Simulation summary

gas-phase dissociative electron attachment e⁻ + GeF(hmds) → Ge(hmds) + F⁻, hmds: bis(trimethylsilyl)amido by ωB97M-V//ωB97X-D3(BJ) (remark: not checked against measurements) -> thermodynamic energy threshold E_thr at 0 K 2.24 eV
amorphous Ga-Zn-O with Ga:Zn = 2:1, Zn atom (with a share of the trapped electrons; neighbours O at 1.93, 1.97 and 2.16 Å; nearest metal Ga at 2.37 Å; 4.59 Å from the defect) at an O vacancy holding one H (charge -1; as H on metal; the missing O was bonded to 2 Ga and 1 Zn; nearest metals Zn at 1.8 Å, Ga at 1.8 Å, Ga at 2.4 Å, Ga at 3.0 Å and Ga at 3.2 Å) by HSE06 on r2SCAN geometries (remark: such values missed their lab check; a learned potential made the glass; it may ionize in a larger cell; metals trap two of the electrons) -> electric quadrupole interaction constant C_Q(⁶⁷Zn) 14.2 MHz, η_Q 0.69
amorphous Ga-Zn oxide (Ga:Zn = 1:2), Zn atom (neighbours O at 1.90, 1.94 and 2.09 Å; H at 1.68 Å; nearest metal Zn at 3.04 Å; 1.68 Å from the defect) at an O vacancy holding one H (charge +1; as H on metal; the missing O was bonded to 1 Ga and 3 Zn; nearest metals Zn at 1.7 Å, Zn at 2.3 Å, Zn at 2.5 Å, Zn at 2.6 Å and Ga at 3.3 Å) by DFT-r2SCAN (remark: such values missed their lab check; a learned potential made the glass; includes a lasting rearrangement of the glass; the sign means little, as η is near 1) -> electric quadrupole interaction constant C_Q(⁶⁷Zn) -19.8 MHz, η_Q 0.94
bare Pt(111), B atom (in BCl2; bonded to 2 Cl, and to 2 Pt of the surface) of the adsorbed product of the step BCl3 → BCl2* + Cl*, coverage 0.94 per nm² by r2SCAN on r2SCAN+rVV10 geometries (remark: the program warned about the relaxation's electronic state; the product may have lower forms) -> net Bader charge of the boron atom in the ground state 1.44 e, net Bader charge of the core-ionized boron atom, core-hole charge included 0.20 e, screening electrons gained by the adsorbate with the core hole (Bader count, which overstates charge transfer) 1.38
borophosphosilicate glass with three B and two P to 14 Si (modelled as Si28B6P4O75), reaction P=O + H2 → P(H)-OH of one molecule with one P=O bond, at one 1.46 Å bond picked as typical, with the attacked P bonded to 4 O, and the double bond's O to 1 P by PBE0-D3(BJ) on r2SCAN+rVV10 geometries (remark: barely checked against measurements; the glass is a bond-switching model; probably about 0.2 eV too low, to judge by coupled cluster on molecules) -> ΔE‡ (relative to the separated gas molecule and glass) 2.12 eV, barrier height from the molecule's lowest-energy configuration adjacent to the bond 2.24 eV
bare W(110), one impact of a neutral 50 eV Ar atom, incident at 75° from the normal, on a line that passes 1.83 Å from W at the top and 1.43 Å from W at the top, slab at 0 K, at the moment of the greatest force on the projectile by r2SCAN molecular dynamics (remark: one trajectory, not a mean) -> force acting on the projectile 11.5 eV/Å, distance from the impinging particle to its closest tungsten neighbor 2.03 Å, projectile depth d below the host's uppermost atom (d < 0 above it) -1.80 Å, kinetic energy of the projectile 45.94 eV
wz-GaN with a cation-site Gd concentration of 33.3%, uniform switching path through layered-hexagonal, (0001) film, ε_biax = +1%, one quasirandom Ga32Gd16N48 cell by DFT (LDA) (remark: not checked against measurements) -> ΔE_sw (switching barrier) 309.6 meV per formula unit, relative energy of the reversed state (initial state = 0, dopants not redistributed) 0.2 meV per formula unit
gas-phase dissociation Si(OMe)3(dmp)⁺ → Si(OMe)2(dmp) + OCH3⁺ (rearranged), dmp: 3-dimethylaminopropyl by ωB97M-V//ωB97X-D3(BJ) (remark: not checked against measurements) -> D(0 K) 5.13 eV
beta-silicon nitride, Tc_Si defect, total magnetization (μB): 2 for q = +1, 1 for q = 0 by DFT-HSE06 (remark: such values missed their lab check) -> structural relaxation energy of the q = +1 state from the atomic positions of the q = 0 state 0.59 eV, Huang-Rhys parameter for charge state +1, from the relaxed geometry of charge state 0 9.3, effective mode energy in charge state +1, one-dimensional +1/0 configuration coordinate 50 meV, structural relaxation energy of the q = 0 state from the atomic positions of the q = +1 state 0.59 eV, Huang-Rhys parameter for charge state 0, from the relaxed geometry of charge state +1 9.3, effective mode energy in charge state 0, one-dimensional +1/0 configuration coordinate 50 meV
bare (1-102) surface of α-Al2O3, C atom (bonded to H and 2 C) of intact adsorbed acetylacetone (enol), surface concentration Γ = 0.82 nm⁻² by r2SCAN ΔSCF on r2SCAN+rVV10 geometries (remark: at best metastable, as a reacted form is lower) -> E_B(C 1s) (adsorbate-free surface E_vac = 0, calibrated to one experimental line) 290.86 eV
extra hydrogen atom in an interstitial position near the boundary between Al2O3 (amorphous) and MoS2 (monolayer), interface 2, 0.4 Å deep in monolayer MoS2, binds 1 O when in charge state +1 and 1 Al when in charge state -1 by HSE06+D3(BJ) (remark: one site in one model; not converged with the cell's size; its depth differs with its charge; this method missed its lab check) -> Fermi level at the +1/-1 charge-state crossover, relative to the monolayer MoS2 VBM 1.98 eV, (+1/-1) transition level below the conduction band minimum of monolayer MoS2 0.14 eV, (+1/-1) charge transition level above the VBM of amorphous Al2O3 3.11 eV, conduction band minimum of amorphous Al2O3 minus the (+1/-1) charge transition level 2.33 eV
rhodium silicide (space group Pnma, No. 62), Ga_Rh defect, Δμ_i ≤ 0 and vacancy E_f ≥ 0 as the only bounds on the rich limits, no limits from other compounds by DFT-r2SCAN (remark: not checked against measurements) -> Ga impurity formation energy in the Rh-rich limit, referenced to bulk Ga 2.40 eV, Ga impurity formation energy in the Si-rich limit, referenced to bulk Ga 0.70 eV